First-principles data

HSE06 gives TiSiC$_{2}$ (P6$_{3}$mc) (under biaxial strain of +2% in the (0001) plane) a calculated direct band gap of 1.898 eV.

PBEsol predicts that Cd$_{3}$SSe$_{2}$ (Immm) (remark: doubtful: it includes the strain energy of another functional's geometry) has an E$_{f}$ of -0.47 eV atom⁻¹.